Compound	Symmetry	Method	Result
Ti2CrPt	P4/mmm	r2SCAN	theoretical band gap Eg 0.00 eV
Zn2PaNpO8	C2/m	r2SCAN	theoretical direct band gap with SOC 0.79 eV
RbTl2LaCl6	R3	r2SCAN shifted to the HSE06 gap with spin–orbit coupling	lowest photon energy with direct absorption coefficient α_dir ≥ 1 μm⁻¹ 5.31 eV; theoretical absorption onset relative to the band gap 0.26 eV; lowest photon energy with direct absorption coefficient α_dir ≥ 10 μm⁻¹ 5.39 eV; absorption coefficient at 589 nm from direct transitions 0.00 per μm; ideal solar conversion efficiency of a 0.5 micron thick PV cell without phonon-assisted absorption 0.0 %
Sc3CoGa5	P-62m	r2SCAN	enthalpy of formation -0.65 eV/atom
Rb3AuAt2	Immm	r2SCAN+rVV10	enthalpy of formation -1.05 eV/atom
ThFe4Al8	I4/mmm	r2SCAN	volume-normalised absorption cross-section of a small spherical particle in water over 400–700 nm 12 μm²/μm³; volume-normalised absorption cross-section of a small spherical particle in water over 700–1350 nm 3.8 μm²/μm³
In2Te	Cmcm	HSE06	theoretical band gap Eg 0.00 eV
Tl2Mn2TiTe6	C2/m	r2SCAN+rVV10	Vzz at the Tl nucleus -8.34 ×10²¹ V/m²; thallium electric field gradient (EFG) asymmetry parameter 0.38; Vzz at the Mn nucleus 0.61 ×10²¹ V/m²; manganese electric field gradient (EFG) asymmetry parameter 0.76; abs(CQ) for Mn 4.89 MHz; highest nuclear quadrupole resonance frequency of manganese 1.34 MHz
K2Be2F7	C2/m	HSE06	theoretical band gap Eg 0.00 eV
K3WOS3Cl	Pca2_1	r2SCAN+rVV10 shifted to the HSE06 gap	lowest photon energy with direct absorption coefficient α_dir ≥ 1 μm⁻¹ 3.51 eV; theoretical absorption onset relative to the band gap 0.10 eV; lowest photon energy with direct absorption coefficient α_dir ≥ 10 μm⁻¹ 3.65 eV; absorption coefficient at 589 nm from direct transitions 0.00 per μm; ideal solar conversion efficiency of a 0.5 micron thick PV cell without phonon-assisted absorption 1.3 %
AgCo(SO4)2	P-1	r2SCAN+U shifted to the HSE06 gap	theoretical absorption onset relative to the band gap 0.01 eV; lowest photon energy with direct absorption coefficient α_dir ≥ 10 μm⁻¹ 2.45 eV; absorption coefficient at 589 nm from direct transitions 0.00 per μm; ideal solar conversion efficiency of a 0.5 micron thick PV cell without phonon-assisted absorption 19.6 %
ZrPt2Cu	Pmmn	r2SCAN	4d orbital population per Zr atom (occupied states) 3.0; Zr 4d-band center vs. EF (occupied states) -3.18 eV; 5d orbital population per Pt atom (occupied states) 9.0; Pt 5d-band center vs. EF (occupied states) -3.61 eV; 3d orbital population per Cu atom (occupied states) 9.7; Cu 3d-band center vs. EF (occupied states) -2.87 eV